Crystal, Symmetry, Method, Result
RbAuThSe3, Cmcm, r2SCAN+rVV10 shifted to the HSE06 gap, n(0) 2.53; high-frequency relative permittivity 6.42; n at 589 nm 2.75; birefringence Δn at long wavelengths 0.216; birefringence Δn at 589 nm 0.280; direct absorption onset at α = 1 μm⁻¹ 2.62 eV
SrPb2O2Se, P21/m, r2SCAN shifted to the HSE06 gap, n(0) 2.52; high-frequency relative permittivity 6.33; n at 589 nm 2.77; birefringence Δn at long wavelengths 0.173; birefringence Δn at 589 nm 0.259; νd 6.5